DFT results

DFT-PBEsol predicts that triclinic Zn₄BiAs₂ [P1] has an electronic density of states near the Fermi level (within about 0.4 eV) of 0.258 states/eV per atom.
DFT-r2SCAN gives orthorhombic CdHgSe₂ [Imma] an electronic density of states near the Fermi level (within about 0.4 eV) of 0.206 states/eV per atom and a ΔE relative to the P4/mmm configuration of -3.585 meV atom⁻¹.
DFT-r2SCAN gives tetragonal Ti₈CoPd₃ [P4/mmm] an electronic density of states near the Fermi level (within about 0.4 eV) of 0.686 states/eV per atom, a degree of spin polarisation around E_F of 2.53 % and a maximum local spin moment of 1.194 μB.
r2SCAN-L gives monoclinic AlInBi₄Se₈ [P2/m] an electronic density of states near the Fermi level (within about 0.4 eV) of 0.374 states/eV per atom.
DFT (LDA) gives trigonal Ga₃B₅N₅P₃ [P3m1] an electronic density of states near the Fermi level (within about 0.4 eV) of 0.279 states/eV per atom.
DFT-PBEsol gives trigonal PbGe₁₄Si [P3m1] an electronic density of states near the Fermi level (within about 0.4 eV) of 0.120 states/eV per atom.
WC predicts that orthorhombic Ti₃VSiC₂ [Cmcm] has an electronic density of states near the Fermi level (within about 0.4 eV) of 0.465 states/eV per atom.
DFT-PBEsol gives orthorhombic InSb [Pmna] (+3% axial strain along [001] at fixed cross-section) an electronic density of states near the Fermi level (within about 0.4 eV) of 0.539 states/eV per atom and a longitudinal stress in uniaxial tension (+) or compression (−) of 2.709 GPa.
DFT-r2SCAN gives Sr4Ca4Mg3Ag [P1] (at 2 GPa) (remark: doubtful: the cells may differ in a second way, such as a distortion that only some of them made, so their differences needn't come from the stated change) an electronic density of states near the Fermi level (within about 0.4 eV) of 0.878 states/eV per atom.
DFT-r2SCAN gives triclinic C₂₄H₁₂Cl₄N₄O₂S₈ [P1̄] (P = 1.5 GPa) an electronic density of states near the Fermi level (within about 0.4 eV) of 0.072 states/eV per atom.
DFT-PBEsol predicts that cubic Zr₄Mo₇Ge₆ [Im3̄m] has an electronic density of states near the Fermi level (within about 0.4 eV) of 0.862 states/eV per atom.
DFT-PBEsol gives orthorhombic AgInS₂ [Pmn2₁] an electronic density of states near the Fermi level (within about 0.4 eV) of 0.081 states/eV per atom.
DFT-HSE06 gives Ru13Ir3 [P4/mmm] an electronic density of states near the Fermi level (within about 0.4 eV) of 0.740 states/eV per atom, a degree of spin polarisation around E_F of -6.66 % and a maximum local spin moment of 1.095 μB.
DFT-r2SCAN gives tetragonal Nb₁₂MoW₃ [I4/mmm] (+1% equibiaxial strain in (001)) an electronic density of states near the Fermi level (within about 0.4 eV) of 1.082 states/eV per atom, a strain energy E_s of 2.676 meV atom⁻¹ and a mean in-plane stress σ_∥ (positive = tensile) of 2.433 GPa.
BLYP gives Ca4Ir2TiPtN4 [Fmmm] an electronic density of states near the Fermi level (within about 0.4 eV) of 0.435 states/eV per atom.
HSE12 predicts that Ti3MoCo2Si2Ge [Amm2] has an electronic density of states near the Fermi level (within about 0.4 eV) of 0.322 states/eV per atom.
DFT-r2SCAN predicts that tetragonal MnFe₂PtNi₂ [P4mm] ((001) biaxial strain, ε_∥ = +2%, ε_⊥ = 0) (remark: doubtful) has an electronic density of states near the Fermi level (within about 0.4 eV) of 0.636 states/eV per atom and a maximum local spin moment of 3.799 μB.
WC gives rhombohedral BaCrS₂O₈ [R3̄] an electronic density of states near the Fermi level (within about 0.4 eV) of 0.232 states/eV per atom, a degree of spin polarisation around E_F of 100 % and a maximum local spin moment of 3.688 μB.
rev-vdW-DF2 predicts that GeTeSe [P-3m1] (on the lattice of PtTeSe) has an electronic density of states near the Fermi level (within about 0.4 eV) of 0.536 states/eV per atom.
DFT-r2SCAN gives trigonal Hf₂Ta₂S₅Se₃ [P3m1] (P = 3 GPa) an electronic density of states near the Fermi level (within about 0.4 eV) of 0.323 states/eV per atom.
DFT-PBEsol predicts that Ta8Co3NiAl12 [R-3m] (at 5 GPa) has an electronic density of states near the Fermi level (within about 0.4 eV) of 0.719 states/eV per atom.
vdW-DF-cx gives tetragonal Pb₂TeSe [P4mm] an electronic density of states near the Fermi level (within about 0.4 eV) of 0.306 states/eV per atom.
DFT-HSE06 gives tetragonal RuFeCoGa [P4̄2m] an electronic density of states near the Fermi level (within about 0.4 eV) of 0.320 states/eV per atom, a degree of spin polarisation around E_F of -19.37 % and a maximum local spin moment of 3.331 μB.
DFT (LDA) predicts that orthorhombic MoAs [Cmcm] (in the unit cell of NbAs) has an electronic density of states near the Fermi level (within about 0.4 eV) of 0.825 states/eV per atom.
BEEF-vdW gives rock salt InN (remark: doubtful: the average over energy may be far from the value at the Fermi level itself, and can even change the other way) an electronic density of states near the Fermi level (within about 0.4 eV) of 0.247 states/eV per atom.
DFT-r2SCAN gives orthorhombic Ta₃NbSi₂ [Cmcm] an electronic density of states near the Fermi level (within about 0.4 eV) of 0.566 states/eV per atom.
HSE06+D3(BJ) predicts that orthorhombic NbMoSe₄ [Pmma] has an electronic density of states near the Fermi level (within about 0.4 eV) of 0.380 states/eV per atom.
DFT (LDA) gives tetragonal MnNiZn₆ [I4/mmm] (P = 6 GPa) an electronic density of states near the Fermi level (within about 0.4 eV) of 0.399 states/eV per atom and a maximum local spin moment of 2.169 μB.
DFT-r2SCAN predicts that trigonal V₂PdHgS₄ [P312] has an electronic density of states near the Fermi level (within about 0.4 eV) of 0.428 states/eV per atom.
LAK predicts that tetragonal Ca₃Cu₂O₄Cl₂ [I4/mmm] has an electronic density of states near the Fermi level (within about 0.4 eV) of 0.142 states/eV per atom.
DFT-r2SCAN predicts that Ta2WCo9 [R3m] (+1.5% biaxial strain in the (10-10) plane, other dimensions held) has an electronic density of states near the Fermi level (within about 0.4 eV) of 0.863 states/eV per atom, a strain energy E_s of 10.15 meV atom⁻¹ and a mean in-plane stress σ_∥ (positive = tensile) of 9.301 GPa.
vdW-DF-cx predicts that cubic TaIrGe [P4̄3m] has an electronic density of states near the Fermi level (within about 0.4 eV) of 0.450 states/eV per atom.